Computed values

Within PBEsol, VAl3O6 (space group R3) is found to have a net magnetization of 0.20 Bohr magnetons per atom. MgZn4CoO6 (space group P3m1) was studied in PBE (remark: not the ground state), where its net magnetization equals 0.25 Bohr magnetons per atom. Within PBEsol+U, ErNb (space group P-6m2) is found to have a net magnetization of 1.51 Bohr magnetons per atom. RuFe (space group R-3m) was studied in PBE (remark: not the ground state), where its net magnetization equals 0.99 Bohr magnetons per atom. CrNbN2 (space group R-3m) (external pressure of 20 GPa) was studied in PBE, where its net magnetization equals 0.42 Bohr magnetons per atom. Within WC, Fe2Ni (space group P-3m1) is found to have a net magnetization of 1.90 Bohr magnetons per atom. NiCo2Ge (space group Fm-3m) was studied in SCAN, where its net magnetization equals 0.84 Bohr magnetons per atom. Within LDA, NdGeSi (space group Imma) (-4.5% biaxial strain in the (001) plane) is found to have a net magnetization of 1.14 Bohr magnetons per atom. Within PBE, LaFe2TiO6 (space group P3m1) (with the lattice vectors of LaLu2TiO6) is found to have a net magnetization of 0.90 Bohr magnetons per atom. Mg3Mn (space group Pm-3m) was studied in LDA, where its net magnetization equals 0.81 Bohr magnetons per atom. RbVF3 (space group Pm-3m) was studied in PBE, where its net magnetization equals 0.00 Bohr magnetons per atom. Within r2SCAN, Co5AgF12 (space group Cmmm) is found to have a net magnetization of 0.18 Bohr magnetons per atom. LiNiAs2O7 (space group P21) was studied in PBE+U, where its net magnetization equals 0.09 Bohr magnetons per atom. Within PBE+U, Na4VNi3O8 (space group R-3m) is found to have a net magnetization of 0.31 Bohr magnetons per atom. Within LDA, Fe2PtNi (space group Pmmm) (on the lattice of Fe2PtPd) is found to have a net magnetization of 1.58 Bohr magnetons per atom. Within PBE, FeCoNi2 (space group Pmm2) (-1% equibiaxial strain in (001)) is found to have a net magnetization of 1.37 Bohr magnetons per atom. VO2(R) (under uniaxial strain of -1% in the [001] direction) was studied in PBEsol, where its net magnetization equals 0.32 Bohr magnetons per atom. Within vdW-DF-cx, thiospinel CuV2S4 is found to have a net magnetization of 0.40 Bohr magnetons per atom. Within HSE06, MgNiCr4O8 (space group F-43m) is found to have a net magnetization of 1.00 Bohr magnetons per atom. LaVGe4 (space group F222) was studied in PBEsol, where its net magnetization equals 0.11 Bohr magnetons per atom. Ca2Mn2SiO7 (space group P21) was studied in r2SCAN, where its net magnetization equals 0.00 Bohr magnetons per atom. MnCoPd3Ni3 (space group P-4m2) was studied in r2SCAN, where its net magnetization equals 1.15 Bohr magnetons per atom. Within PBEsol+U, Cd2MnTe3 (space group Cm) (under uniaxial strain of +3% in the [010] direction) is found to have a net magnetization of 0.00 Bohr magnetons per atom. Within HSE06, H4CoO2BrCl (space group Cm) (ferromagnetic (001) sheets with alternating magnetization) is found to have a net magnetization of 0.00 Bohr magnetons per atom. Within PBE, Co3O4 (space group Fd-3m) (at 4.5 GPa) is found to have a net magnetization of 0.00 Bohr magnetons per atom. KFeTe2O6 (space group P63mc) was studied in PBE+U, where its net magnetization equals 0.50 Bohr magnetons per atom. Within PBE, W3Mo2Fe5P6 (space group Cm) is found to have a net magnetization of 0.26 Bohr magnetons per atom. Within r2SCAN, CuFeZr2F11 (space group C2/m) is found to have a net magnetization of 0.27 Bohr magnetons per atom. NiTe (space group P63/mmc) (with the lattice vectors of CrTe) was studied in MS2, where its net magnetization equals 0.43 Bohr magnetons per atom. Within LDA, NaMnVF6 (space group P42nm) (+0.5% equibiaxial strain in (001)) is found to have a net magnetization of 0.78 Bohr magnetons per atom. Within PBEsol, FeSb2 (space group Pnnm) is found to have a net magnetization of 0.31 Bohr magnetons per atom. RhCo6Ni5 (space group P3m1) (+0.8% uniaxial strain along [0001]) was studied in PBE, where its net magnetization equals 1.19 Bohr magnetons per atom.